crystal	space group	case	functional	remark	result
Ru(0001), with a quarter layer of O in hcp hollows (2×2)	-	C atom (in C13H17HfO; bonded to 3 H and C; 3.1 Å above the adsorbate-free surface's top heavy atom) of reacted Hf(MeCp)2Me(OMe) (split into C13H17HfO (on O) and CH3 (on Ru)), coverage 0.57 per nm²	r2SCAN on r2SCAN+rVV10 geometries	other products may be lower	Q_Bader of C (ground state) -0.03 e; QTAIM charge of C in the presence of the core hole, including the hole's charge -1.14 e; core-hole-induced increase in the adsorbate's Bader electron count (overestimates CT) 0.32
hydroxylated α-Al2O3(0001), with 15.3 bridging OH per nm²	-	C atom (in a molecule with no bond to the surface; bonded to 3 H and C; one of 3 alike) of intact adsorbed (2,4-dimethylpentadienyl)(ethylcyclopentadienyl)ruthenium, coverage 0.73 per nm²	r2SCAN on r2SCAN+rVV10 geometries	-	Q_Bader of C (ground state) 0.06 e; QTAIM charge of C in the presence of the core hole, including the hole's charge -1.11 e; core-hole-induced increase in the adsorbate's Bader electron count (overestimates CT) 0.05
β-Si₃N₄ (0001) surface without adsorbates	-	C atom (in C3H7O; bonded to 3 H and C; C-C 1.51 Å) of reacted iPrOH (split into C3H7O (on Si) and H (on N)), adsorbate coverage of 0.67 per nm²	r2SCAN on r2SCAN+rVV10 geometries	the surface is metastable, as it has a lower form; other products may be lower	Q_Bader of C (ground state) 0.02 e; QTAIM charge of C in the presence of the core hole, including the hole's charge -1.10 e; core-hole-induced increase in the adsorbate's Bader electron count (overestimates CT) 0.09
F-terminated m-HfO₂(1̄11) (18.3 F nm⁻²)	-	C atom (bonded to 2 H and 2 C) of intact adsorbed EtCOOH, adsorbate coverage of 0.76 per nm²	r2SCAN on r2SCAN+rVV10 geometries	the surface is metastable, as it has a lower form; a bond of the surface opens	Q_Bader of C (ground state) 0.05 e; QTAIM charge of C in the presence of the core hole, including the hole's charge -1.07 e; core-hole-induced increase in the adsorbate's Bader electron count (overestimates CT) 0.10
clean (001)-oriented C54 TiSi₂ surface	-	C atom (bonded to H and C, and to Si and Ti of the surface; one of 2 alike) of intact adsorbed C2H2, adsorbate coverage of 0.64 per nm²	r2SCAN on r2SCAN+rVV10 geometries	the thin slab distorts; the surface is metastable, as it has a lower form	Q_Bader of C (ground state) -0.91 e; QTAIM charge of C in the presence of the core hole, including the hole's charge -1.57 e; core-hole-induced increase in the adsorbate's Bader electron count (overestimates CT) 0.79
4H-carborundum	-	C-on-Si antisite defect paired with N replacing C, 4H, q = -1, Si site (4 × C at 1.88–1.89 Å) + C site (4 × Si at 1.88–1.90 Å)	r2SCAN meta-GGA	-	avg. Bader charge (3 C sites, 4.3 Å from defect center) -2.76 e; net atomic charge from Bader analysis for one C atom 5.2 Å from the center of the defect -2.73 e
Ir(111) surface with a 1/4 ML (2×2) oxygen overlayer in fcc hollow sites	-	C atom (bonded to 3 H and N; C-N 1.38 Å; one of 3 alike) of intact adsorbed Al(NMe2)3, adsorbate coverage of 0.98 per nm²	r2SCAN on r2SCAN+rVV10 geometries	-	Q_Bader of C (ground state) 0.43 e; QTAIM charge of C in the presence of the core hole, including the hole's charge -0.69 e; core-hole-induced increase in the adsorbate's Bader electron count (overestimates CT) 0.67
surface-hydroxylated m-ZrO₂(1̄11) (4.5 OH_br/nm²)	-	C atom (bonded to O and W; one of 6 alike) of intact adsorbed W(CO)6, adsorbate coverage of 0.75 per nm²	r2SCAN on r2SCAN+rVV10 geometries	less sure, as electrons probably drifted into a level that the hole pulls down	QTAIM charge of C in the presence of the core hole, including the hole's charge 0.34 e; core-hole-induced increase in the adsorbate's Bader electron count (overestimates CT) 0.09
ordered Hf₀.₅Zr₀.₅O₂	Pc	C replacing O paired with La replacing Hf, polar orthorhombic phase, Hf and Zr in alternate (001) planes, charge +1, on the O site with 2 Hf at 2.12 to 2.24 Å and 2 Zr at 2.15 to 2.26 Å, atom: C with 2 O at 1.49 to 1.50 Å, 2 Zr at 2.16 to 2.36 Å, 1 Hf at 2.48 Å and 1 La at 2.77 Å, part of the defect	r2SCAN meta-GGA	-	QTAIM atomic charge of C in the ground state -0.10 e
adsorbate-free Rh (111) facet	-	C atom (in C2H4; bonded to 2 H and C, and to Rh of the surface; one of 2 alike) of the adsorbed product of the step Et* → CH2=CH2* + H* (earlier: Et is adsorbed alone), adsorbate coverage of 1.01 per nm²	r2SCAN on r2SCAN+rVV10 geometries	the product may have lower forms	Q_Bader of C (ground state) -0.16 e; QTAIM charge of C in the presence of the core hole, including the hole's charge -1.19 e; core-hole-induced increase in the adsorbate's Bader electron count (overestimates CT) 0.73; initial-state C 1s CLS range over like atoms (max − min) 0.07 eV
AlN(10-10), with one NH2 on each top Al and one H on each top N	-	C atom (bonded to 3 H and Al; C-Al 1.97 Å) of intact adsorbed AlMe3, coverage 1.08 per nm²	r2SCAN on r2SCAN+rVV10 geometries	-	Q_Bader of C (ground state) -0.70 e; QTAIM charge of C in the presence of the core hole, including the hole's charge -1.35 e; core-hole-induced increase in the adsorbate's Bader electron count (overestimates CT) 0.08
(110) surface of tungsten with a 2×1 superstructure of oxygen in threefold hollows at half-monolayer coverage	-	C atom (in C3H9Si; bonded to 3 H and Si; one of 3 alike) of reacted SiMe3Cl (split into C3H9Si (on O) and Cl (on W)), adsorbate coverage of 0.88 per nm²	r2SCAN on r2SCAN+rVV10 geometries	other products may be lower	Q_Bader of C (ground state) -0.78 e; QTAIM charge of C in the presence of the core hole, including the hole's charge -1.45 e; core-hole-induced increase in the adsorbate's Bader electron count (overestimates CT) 0.25; initial-state C 1s CLS range over like atoms (max − min) 0.12 eV